Simulation summary

Calculations on *AlH₂(CH₃O) → *AlH₂ + *CH₃O on the Al-terminated (110) facet of Al₃Ta with rev-vdW-DF2 (remark: this method missed its lab check; the top lies below the separated reactants or products) yield an activation barrier from the adsorbed reactant of 0.47 eV and an energy of the transition state relative to the gas-phase reactant of -2.02 eV.
Calculations on Ruddlesden-Popper Sr₃Ti₂O₇ with 1 Ti replaced by Hf per 2 formula units (stress-free, space group C2, the ideal Ruddlesden-Popper cell's axes a ≤ b, single domain at 0 K and fixed strain) with r2SCAN+rVV10 with PBEsol's Born charges and ε∞ (remark: this method missed its lab check; the cell is polar, so this may be a frozen ferroelectric's response) yield a mean static permittivity of 118, a static permittivity along a of 164, a static permittivity along b of 165 and a static permittivity along c of 26.4.
Calculations on the HfCl₄···Si(NH₂)₄ reactant complex leading to Hf(NHSi(NH₂)₃)Cl₃ and HCl in the gas phase (singlet; second reactant: a molecular model of an amino group; surface modeled: silicon nitride) with ωB97X-D3(BJ) yield a H-Cl distance (bond that the reaction forms) of 2.82 Å and a H-Cl Mayer bond order (bond that the reaction forms) of 0.00.
With DFT-r2SCAN, we obtain for O interstitial in amorphous In-Zn-O (In:Zn = 1:2) (at a site where it rests at charge 0 as a peroxide ion, with O bonded to In at 2.18 Å, In at 2.23 Å, In at 2.32 Å, and O bonded to Zn at 2.02 Å, Zn at 2.05 Å, Zn at 2.27 Å) (remark: a learned potential made the glass; not checked against measurements, and a related check on crystals missed; the RPA puts such levels lower in energy; one site in one model; includes a lasting rearrangement of the glass) a transition level below conduction band (0/-2) of 0.46 eV.
With RPBE//rev-vdW-DF2, we obtain for the reaction Co(acac)2* → Co(CH3C(O)CHC(CH2)O)(acac)* + H* on Co/Si-terminated CoSi(100) (acac: acetylacetonate) (remark: this method puts whole depositions too far uphill) a reaction energy (each species adsorbed separately) of 0.52 eV.
Calculations on a titanium interstitial defect (Tiᵢ) in zinc blende AlP in F-43m with DD-RSH-CAM (remark: a lower state may be missing; this method missed its lab check on levels) yield a zero phonon line (electron capture at charge +2) of 1.35 eV, a relaxation energy (electron capture at charge +2) of 0.18 eV, a mean phonon energy (electron capture at charge +2) of 47 meV, a lower bound on the Huang Rhys factor (electron capture at charge +2) of 3.9, a classical barrier to nonradiative capture (electron capture at charge +2) of 1.86 eV and an emission peak if radiative (electron capture at charge +2) of 1.17 eV.
With HISS, we obtain for an iron interstitial defect (Feᵢ) in Si (μ_tot(q = +1) = 3 μB, μ_tot(q = 0) = 2 μB) (remark: this level is far from its measurements; such barriers missed their lab check, and real ones can be far lower) a classical capture barrier from the configuration-coordinate curves (electron capture at charge +1) of 0.05 eV, a Marcus capture barrier (electron capture at charge +1) of 0.05 eV and a Marcus capture barrier (hole capture at charge 0) of 2.24 eV.
Calculations on the reaction Sn (adatom) + Ga (top layer) → Sn (top layer) + Ga (adatom) (an adatom's exchange into the top layer) on bare GaAs(110) surface (1.35 nm² surface cell) with transition-state theory on HSE06-D3(BJ)//r2SCAN+rVV10 (remark: not checked against measurements) yield a log10 of the rate constant of crossing the barrier in s⁻¹ (400 °C) of 3.8, a log10 of the rate constant of crossing the barrier in s⁻¹ (550 °C) of 5.5 and a log10 of the rate constant of crossing the barrier in s⁻¹ (700 °C) of 6.6.
Calculations on gaseous RuCp(SiH3)(CO)⁻ (doublet, rearranged, anion of: carbonyl(cyclopentadienyl)(silyl)ruthenium) with ωB97X-D3(BJ) yield a Hirshfeld charge on the Ru atom of 0.13 e and a Hirshfeld spin population on the Ru atom of 0.75.
Calculations on the reaction Ga(CH3)* + 2 F* → Ga vacancy + GaF2(CH3)(g) at a top Ga atom (originally bonded to 6 F) on GaF₃(01-12) surface at a six-coordinate site (2.01 nm² surface cell) with r2SCAN+rVV10 (remark: not checked against measurements; a state may be metastable) yield a desorption energy of the etch product of 4.34 eV.
Calculations on the reaction Hf(OtBu)4 → C16H35HfO4* + H* (by C-H scission; Hf(OtBu)4 = tetrakis(tert-butoxo)hafnium) at a full inhibitor layer of ethanol (bound by EtOH → C2H5O* + ½ H2; 5.7 per nm²) on Ru (0001), bare (A = 1.57 nm², P = 10 Pa) with transition-state theory on optB88-vdW//r2SCAN+rVV10 (remark: not checked against measurements; the inhibitors move aside, over an unknown barrier; with estimated vibrations) yield a Arrhenius activation energy of the reaction from the adsorbed state (250 °C) of 1.84 eV, a log10 of the rate constant of the reaction from the adsorbed state in s⁻¹ (250 °C) of -6.3, a log10 of the reverse rate constant in s⁻¹ (250 °C) of 10.3 and a log10 of the reaction probability per collision (250 °C) of -17.2.
Calculations on an O atom (bonded to 1 In, 1 Ga and 1 Zn at 1.81 to 2.13 Å) in InGaZnO₄ in the amorphous state (quenched sample no. 4, free of defects) with HSE06 on r2SCAN geometries (remark: such values missed their lab check; a learned potential made the glass) yield a quadrupole coupling C_Q of ¹⁷O of 4.20 MHz.
With DFT-r2SCAN, we obtain for a native phosphorus interstitial (Pᵢ) in indium phosphide (InP) (q = +1) a Bader charge of P (one atom 4.8 Å from the defect's centre) of -0.80 e.
Calculations on the gas-phase dissociative ionization e⁻ + InMe2(OPh) → InMe(OPh) + CH3⁺ + 2 e⁻ with r2SCAN-D4//ωB97X-D3(BJ) (remark: not checked against measurements) yield a thermochemical threshold energy at 0 K of 12.53 eV.
With r2SCAN+rVV10 with spin–orbit coupling, we obtain for Pt adsorbed on free-standing single-layer h-BN (remark: such values missed their lab check) a transition level above valence band (+1/0) of -0.34 eV, a transition level relative to the vacuum level (+1/0) of -6.38 eV, a transition level above valence band (0/-1) of 3.39 eV and a transition level relative to the vacuum level (0/-1) of -2.65 eV.
With ωB97M-V//ωB97X-D3(BJ), we obtain for electron-impact dissociative attachment of NbBr₄ gas forming NbBr₃ and Br⁻ (remark: not checked against measurements) a thermochemical threshold energy at 0 K of 0.09 eV.